Q: What does HSE06@PBE give for Cd5ZnS5Se (P2) (+3% uniaxial strain along [001])?
A: The calculated E_g is 1.9 eV.

Q: What does DFT-HSE06 give for FeTeSe (#31)?
A: The calculated E_g is 1.1 eV.